Simulation summary

## SiO2 on Si0.75Ge0.25(110) strained to Si, Si dangling bond (backed by three Si, a centre of the Pb family) near the interface, 0.9 Å into the Si0.75Ge0.25 from interface 1, total charge 0, reaction: Si• + H2S → Si-SH + H
RPBE results
remark: one path at one site in one model; the bonds that change differ from those named; the released atom ends up bonded, not free; not checked against measurements
apparent activation energy relative to the separated neutral dangling bond and gas-phase H<sub>2</sub>S: 1.65 eV

## amorphous InGaZnO<sub>4</sub> capped with amorphous SiO<sub>2</sub>, Zn atom (bonded to 4 O at 1.92 to 2.08 Å; 4.5 Å from the defect's centre; 1.4 Å into the amorphous SiO2 from the interface) at an O vacancy with added N (charge +5; 2.1 Å into the amorphous InGaZnO4 from the interface) in a stack
HSE06 ΔSCF results
remark: atoms' shifts narrowly missed their lab check; one small model of the interface; includes a wider rearrangement of the stack; an unsure alignment; atoms move off their sites; the passivant doesn't stay bonded at the defect; includes this model's interface dipole
ΔBE(Zn 2p) vs. the interior mean of defect-free amorphous InGaZnO<sub>4</sub>: 1.84 eV

## a single Co adatom on monolayer WS2 under 3% of biaxial tension
r2SCAN+rVV10 results
remark: this method missed its lab check on barriers
lowest hopping diffusion barrier: 0.769 eV

## monoclinic HfO2 (space group P21/c), S on O's site next to interstitial H, charge +3, on the O site with 3 Hf at 2.04 to 2.14 Å
r²SCAN results
Bader effective charge of an individual O atom at a distance of 3.7 Å from the defect center: -1.30 e
Bader effective charge of an individual O atom at a distance of 3.8 Å from the defect center: -1.30 e
Bader effective charge of an individual O atom at a distance of 4.2 Å from the defect center: -1.35 e
Bader effective charge of an individual O atom at a distance of 4.4 Å from the defect center: -1.36 e
Bader effective charge of an individual O atom at a distance of 5.3 Å from the defect center: -1.33 e

## amorphous In-Ga-Zn-O (In:Ga:Zn = 5:1:6), Zn atom (bonded to 4 O; 3.84 Å from the defect) at two interstitial H from a split H2 (charge 0; as one H on metal and a hydroxyl; the metals nearest to either H are Zn at 1.7 Å, Zn at 1.8 Å, In at 2.7 Å, Zn at 2.7 Å and Zn at 2.7 Å)
HSE06 on r2SCAN geometries results
remark: such values missed their lab check; a learned potential made the glass
QCC C_Q for Zn-67: 21.8 MHz

## the reaction SiH2Cl2* → SiH2Cl* + Cl* on Si-terminated MnP-type RhSi(011) (axes b < a < c) precovered with 4.4 PF3 per nm², 1.58 nm² cell
optB88-vdW//rev-vdW-DF2 results
remark: the same calculation in rev-vdW-DF2 missed its lab check on clean surfaces' barriers
energy barrier for the surface reaction from the adsorbed initial state: 1.48 eV
reverse barrier referenced to the products adsorbed separately: 1.82 eV
transition-state energy referenced to the vapour-phase reactant: 1.02 eV

## chd adsorbed on Ir(111) precovered with 2.5 Me-amd per nm², 1.61 nm² cell, Me-amd: N,N'-dimethylacetamidinate, chd: 1,3-cyclohexadiene
rev-vdW-DF2 results
Bader charge on the adsorbate (net): -0.26 e
adsorption-induced work function change: -0.11 eV
highest-frequency harmonic mode of the adsorbate: 3056 cm-1

## clean (2 × 1) Si(001) surface, gain peak (mostly the symmetric B-H stretch of BH2 bonded to Si and Sn) in the infrared difference spectrum (after less before, reacting groups only, field normal to the surface, 20 cm-1 line width) of the step BH3(g) → BH2* + H* (at the two atoms of one dimer (bare Si and bare Sn)), A<sub>cell</sub> = 2.4 nm²
r2SCAN+rVV10 results
remark: the product may have lower forms
harmonic normal-mode frequency: 2495 cm-1

## TiN (titanium nitride) (space group Fm-3m, No. 225), ordered substitutional alloy with Cl occupying 1/8 of the N sites, neutral Ti8N7Cl cell of symmetry Fm-3m
r²SCAN results
remark: good to about 1 Å³
ΔV per Cl atom vs. the undoped host: 12.2 Å³

## adsorbed cyclo[CH(SiH)CHCHCHCH] on tetragonal MoSi<sub>2</sub>(110) with Mo/Si termination
rev-vdW-DF2 results
longest C–C bond in the adsorbed species: 1.54 Å

## amorphous indium gallium oxide with an atomic In:Ga ratio of 1:2, O atom (bonded to 3 Ga at 1.83 to 1.91 Å), defect-free, melt-quenched sample 5
r²SCAN results
remark: such values missed their lab check; a learned potential made the glass
oxygen-17 quadrupolar coupling C_Q: 4.81 MHz
asymmetry η<sub>Q</sub> of the quadrupole coupling tensor: 0.69

## the second transition state in the aqueous cleavage of the Ta-O bond of TaO(OH)2-OTaO(OH)2 (a cluster model of Ta2O5) by H3PO4, 1 further explicit water, etchant at 1 mol/L, a path on which the metal first binds the new group; at this point: Ta-O forms and H transfer
B3LYP-D4/C-PCM results
r(Ta–O_leaving): 1.943 Å
unsigned wavenumber of the imaginary mode: 792 cm-1
d(Ta–O) of the forming bond: 2.550 Å
attack angle relative to the bond to the leaving group: 85 degrees

## step N<sub>2</sub>H<sub>4</sub>* → NH<sub>2</sub>NH* + H* on DMBD-precovered Ru(0001) (1.3 DMBD/nm²), 1.59 nm² cell, dmbd: 2,3-dimethylbutadiene
r2SCAN+rVV10//rev-vdW-DF2 results
remark: the same calculation in rev-vdW-DF2 missed its lab check on clean surfaces' barriers; any barrier to entering the layer is left out
transition-state energy referenced to the vapour-phase reactant: -0.69 eV

## reaction S(O)<sub>2</sub>(OH)(OOH) + SiH(SiH<sub>3</sub>)(OSiH<sub>3</sub>)<sub>2</sub> → H<sub>2</sub>SO<sub>4</sub> + Si(OH)(SiH<sub>3</sub>)(OSiH<sub>3</sub>)<sub>2</sub> in aqueous solution, 1 M in pure H2O, no dissociation, no explicit solvent waters
r2SCAN-D4/SMD//B3LYP-D4 results
remark: checked against only a few measurements
reaction Gibbs energy Δ<sub>r</sub>G at 25 °C: -461.4 kJ mol⁻¹

## trigonal Nb<sub>2</sub>N (diniobium nitride) (space group P-31m, No. 162), bismuth diffusing by the vacancy mechanism, Nb sublattice, paired with V_Nb, rich limits at the elemental references or the onset of spontaneous vacancy formation, other compounds not considered
r²SCAN results
remark: this method missed its lab check; diffusion in real samples may be far faster
Q with thermal equilibrium vacancies (Nb-rich limit): 5.46 eV
Q with thermal equilibrium vacancies (N-rich limit): 3.88 eV

## surface-hydroxylated m-ZrO<sub>2</sub>(-111) (4.5 OH_br/nm²), O atom (bonded to C and Si; one of 3 alike) of intact adsorbed (3-aminopropyl)triethoxysilane, adsorbate coverage of 0.75 per nm²
r2SCAN ΔSCF on r2SCAN+rVV10 geometries results
remark: its lab check passed, but had no case like this; a bond of the surface opens
O 1s binding energy (referenced to the vacuum level of the adsorbate-free surface, calibrated to one measured line): 537.62 eV
XPS chemical shift of O 1s from the substrate component: 2.96 eV
initial-state part of BE(O 1s) − BE(substrate O 1s): 1.19 eV
screening component of the substrate-referenced oxygen 1s binding-energy shift: 1.77 eV